Calculated properties

Ru1 Si2 Ti1 in Pmn2_1 / r2SCAN-L / density of states within about 0.2 eV of the Fermi level: 0.612 states/eV per atom